[r²SCAN+rVV10] Mg38O38S3 [P2, No. 3]: formation energy per atom = -2.88 eV/atom
[DFT (r2SCAN)] orthorhombic perovskite O3RhSr: crystal density = 6.53 g/cm³, formation energy ΔE_cp relative to the most competing phases = 19 meV per atom, cohesive energy per atom = 4.99 eV/atom, density of states at the Fermi energy = 0.41 per eV per atom
[PBEsol+DMFT at 600 K with a fixed double counting, paramagnetic] CsCl-type nickel titanium, double counting: fixed, kelvin: 600: paramagnetic DMFT band gap = 0.0 eV, ratio of the DMFT effective mass to the band mass = 1.3, DMFT Sommerfeld coefficient per mole of formula units = 8.0 mJ/(mol K²), max. long-lived local moment m_z (DMFT, PM phase) = 0.2 Bohr magnetons, largest DMFT instantaneous local moment m_inst along the spin quantisation axis = 1.65 Bohr magnetons; vs experiment: TiNi (austenite, Pm-3m): band gap = 0 eV (metallic, no gap)
[r²SCAN+rVV10] MgN5TaTi2 [Cm, No. 8]: mean atomic volume = 11.1 Å³ per atom
[DFT (r2SCAN)] As2KNi5Ti [P4/mmm, No. 123]: B_0 = 74 GPa
[HSEsol] Cs2HgI6Th [Fm-3m, No. 225]: calculated E_g = 2.58 eV
[DFT-PBE] PdSn4 [Ccce]: modulus of elasticity in shear = 21 GPa, modulus of elasticity in tension = 57 GPa
[r²SCANh] RbMgF3 [R-3]: calculated smallest valence-to-conduction band separation at the same k-point = 8.32 eV, crystal density = 3.50 g/cm³
[r²SCAN+rVV10] Au2I6Tc [R-3, No. 148]: crystal density = 7.05 g/cm³, formation energy ΔE_cp relative to the most competing phases = 42 meV per atom, cohesive energy per atom = 2.65 eV/atom
[optB86b-vdW] CsLiCl2 [P4/nmm]: formation energy per atom = -2.12 eV/atom
[DFT (r2SCAN)] Mn2(CN2)S [P-6m2]: net spin moment = 0.00 Bohr magnetons per atom
[r²SCAN+rVV10] AsGeH3O6 [P1, No. 1]: mean atomic volume = 8.8 Å³ per atom